Within HSE, F on O's site next to interstitial H in alpha-Al2O3 [R-3c] (charge +1, spin 1/2, about C1 symmetry, nucleus: Al with 5 O at 1.86 to 1.95 Å, 1 H at 1.93 Å and 1 F at 2.03 Å, 1.93 Å from the atom with the most spin) (remark: this charge is never the stable one; the isotropic part lacks core polarization) is found to have a ²⁷Al isotropic hyperfine coupling constant of -20.6 MHz and a ²⁷Al anisotropic hyperfine constant b (A∥ = a + 2b) of 3.90 MHz.

Hᵢ-V_Al in AlN (charge +1, spin 3/2, about Cs symmetry, nucleus: Al with 4 N at 1.87 to 1.88 Å, 1.88 Å from the atom with the most spin, mean of 2 alike, the higher in isotropic coupling's size of 2 such) was studied in HSE (remark: a state with opposed spins is lower; the ground state is unsure; the isotropic part lacks core polarization), where its ²⁷Al isotropic hyperfine coupling constant equals -9.50 MHz and its ²⁷Al anisotropic hyperfine constant b (A∥ = a + 2b) equals 0.37 MHz.